First-principles data

a-SiO₂ with a surface OH coverage of 4.1 per nm², reaction O-H* + SiHCl3 → O-SiHCl2* + HCl, 1.45 nm² surface unit cell by rev-vdW-DF2//r²SCAN+rVV10 (remark: r2SCAN+rVV10 missed its lab check on barriers; one patch of a glass that a learned potential made; the reference surface relaxed to a lower form; the slab has a lower form) -> transition-state energy (relative to the separated reactants) 0.25 eV